Simulation summary

[r²SCAN] Cu2YBaO5 (space group P4/mmm), biaxial ε_∥ = -0.75%, (001) plane: out-of-plane strain normal to (001) = 0.707 %
[LDA] CoMgO2 (space group Pmmm), biaxial ε_∥ = -1%, (100) plane: first-shell Mg bond distance (max.) = 2.057 angstrom, out-of-plane strain normal to (100) = 0.802 %
[r2SCAN+SOC] AlIn2N3 (space group C2/m) (remark: doubtful: it includes the strain energy of another functional's geometry): E_form = -0.24 eV atom⁻¹
[PBE+U] Pb4Ni3SrO12 (space group R3): E_form = -1.42 eV atom⁻¹
[rSCAN] Mn2SrBaO6 (space group P4/mmm), lattice fixed to that of BaSrTa2O6: DOS at E_F = 0.358 states/eV per atom, spin polarization around the Fermi energy = -32.98 %, maximum local spin moment = 3.175 μ_B
[GGA-PBEsol] SnPb (space group R-3m): E_form = 0.02 eV atom⁻¹
[PET-OMat-S (machine-learned potential)] GaAlSe3 (space group C2/m), +2% biaxial strain in the (001) plane, other dimensions held: energy relative to the unstrained structure = 7.872 meV/atom, average in-plane normal stress (+ tensile, − compressive) = 2.599 GPa
[GGA-PBE] ZnSc2PbO6 (space group P-6m2): E_form = -2.08 eV atom⁻¹
[GGA-PBE] AlCuAgPt (space group Pmmm), biaxial ε_∥ = +1%, (001) plane: average DOS within approximately ±0.2 eV of the Fermi level = 0.384 states/eV per atom, mean Fermi speed = 6.795 10⁵ m/s, energy relative to the unstrained structure = 1.994 meV/atom, average in-plane normal stress (+ tensile, − compressive) = 2.022 GPa
[GGA-PBEsol] Sc2F3Cl3 (space group P-6m2) (remark: doubtful): average nearest-neighbour interatomic distance = 2.310 angstrom, a = 4.375 angstrom, lattice parameter c = 7.360 angstrom, avg. NN distance at the Sc site (5 neighbors) = 2.411 angstrom
[PET-OMAD-S (machine-learned potential)] CrMoO6 (space group Amm2), biaxial ε_∥ = +2.4%, (001) plane: energy relative to the unstrained structure = 8.864 meV/atom, average in-plane normal stress (+ tensile, − compressive) = 4.366 GPa
[PET-OMat-S (machine-learned potential)] Nb5P6 (space group P6_3/mcm): frequency of the lowest Γ-point optical mode (negative values denote imaginary frequencies) = -55.79 cm⁻¹
[HSE06@PBE] Ga8P7As (space group R3), biaxial ε_∥ = -2%, (0001) plane: theoretical band-gap energy = 0.78 eV
[GGA-PBE] TaBi2SbO8 (space group Cm), under biaxial strain of +1.5% in the (010) plane, other dimensions fixed: reciprocal of the direction-averaged inverse hole effective mass = 1.488 mₑ
[GGA-PBE] Sn3Ge4Se4Te3 (space group R3m) (remark: doubtful: the gap is so narrow that the bands may be inverted): reciprocal of the direction-averaged inverse hole effective mass = 0.106 mₑ
[PET-OMat-S (machine-learned potential)] InAuMnZr (space group P4mm): E_form = -0.20 eV atom⁻¹